Simulation summary

Q: What does r²SCAN on HSE06 geometries give for the complex formed by an Al substitutional and a Fe interstitial in diamond cubic Si (space group Fd-3m) (charge 0, spin 3/2, about Cs symmetry, nucleus: Si with 4 Si at 2.36 to 2.42 Å and 1 Fe at 2.72 Å, 2.72 Å from the atom with the most spin, mean of 2 alike) (remark: the isotropic part lacks core polarization)?
A: The isotropic ²⁹Si hyperfine coupling a is -7.57 MHz and the axial ²⁹Si hyperfine coupling b (A∥ = a + 2b) is -1.25 MHz.